compound; space group; system; method; distance from Zn to Ge (the 4 nearest Ge) [Å]; stretching force constant between Zn and Ge (the 4 nearest Ge) [eV/Å²]
diamond-cubic germanium; Fd3̄m, cubic; substitutional Zn, charge state -2; HSE06 hybrid DFT; 2.39; 6.4